First-principles data

| crystal | symmetry | case | method | result |
|---|---|---|---|---|
| monoclinic ordered Si2.5Ge1.5C | Cm, no. 8 | P = 6 GPa | PBEsol | average DOS within approximately ±0.2 eV of the Fermi level 0.090 states/eV per atom |
| Sn3As2Se6 | P-31m | on the lattice of Sn3Sb2Se6 | HSE06 | theoretical E_gap 0.0 eV |
| orthorhombic Co3NiSi8 | Cmmm, no. 65 | -0.8% equibiaxial strain in (001) | r2SCAN | average DOS within approximately ±0.4 eV of the Fermi level 0.262 states/eV per atom; energy relative to the unstrained structure 1.799 meV per atom; direction-averaged in-plane stress σ_ip (positive for tension) -2.795 GPa |
| monoclinic LaSr5N4 | C2/m, no. 12 | +0.5% equibiaxial strain in (100) | PBEsol | theoretical E_gap 0.0 eV |
| cubic SnCuZr6 | Pm-3, no. 200 | - | PBEsol | formation energy -0.2 eV/atom |
| Hf3WO8 | P-4m2 | - | r2SCAN | average DOS within approximately ±0.4 eV of the Fermi level 0.307 states/eV per atom |
| monoclinic Ba2SiO4 (dibarium silicate) | P2_1/m, no. 11 | -3.6% equibiaxial strain in (100) | PBEsol | theoretical E_gap 4.6 eV |
| Te2O3F2 | P-1 | +3.6% uniaxial strain along [100] | HSE06+D3(BJ) | theoretical E_g (direct) 4.803 eV; median photon energy hν for optical transitions 8.360 eV |
| tetragonal Pd4Sr2As3 | I-4m2, no. 119 | P = 6 GPa | r2SCAN | cell volume per atom 20 Å3/atom |
| monoclinic ordered Sn2.5Si0.5C2 | Cm, no. 8 | P = 16 GPa | LAK | theoretical E_gap 0.0 eV |
| 1T-vanadium(IV) telluride | P-3m1, no. 164 | +1% [0001] uniaxial strain | rev-vdW-DF2+SOC | theoretical E_gap 0.0 eV |
| Fe9Co2Mn | P4/mmm | - | MEAM (force field) | lowest ω_opt(Γ) (< 0 if imaginary) 84.59 1/cm |
| tetragonal Ga5FeLu | P4/mmm, no. 123 | - | PET-OMat-S (machine-learned potential) | formation energy -0.4 eV/atom |
| tetragonal Ni9PdCo2 | P4/mmm, no. 123 | - | SevenNet-0 (machine-learned potential) | cell volume per atom 11 Å3/atom |
| CI4 | C2/c | - | PET-OMat-S+D3(BJ) (machine-learned potential) | cell volume per atom 37 Å3/atom |
| orthorhombic TiSi2O6 | C222, no. 21 | - | MACE-MPA-0 (machine-learned potential) | formation energy -3.0 eV/atom |